Simulation summary

| crystal | system | method | remark | result |
|---|---|---|---|---|
| (101) face of alpha-cristobalite SiO₂ with 2.4 O-bound trimethylsilyl groups and 2.4 OH groups per square nanometre | C atom (in C6H10; bonded to 2 C, and to Si of the surface) of reacted 3-hexyne (turned into C7H13 (with CH3 from the slab, on Si)), adsorbate coverage of 0.61 per nm² | HSE06 ΔSCF on r2SCAN+rVV10 geometries | its lab check passed, but had no case like this; one of several forms of this termination; other products may be lower | C 1s core-level binding energy (CLBE, from the surface's pre-adsorption vacuum level, aligned to one measured peak) 288.28 eV |
| Ru(0001) with one hcp-bound O atom per four top-layer Ru atoms (2×2 periodicity) | C atom (bonded to O, and to Ru of the surface) of intact adsorbed CO, adsorbate coverage of 0.99 per nm² | RPBE ΔSCF on r2SCAN+rVV10 geometries | - | C 1s BE (vs. EF, one-point calibration to experiment) 285.44 eV |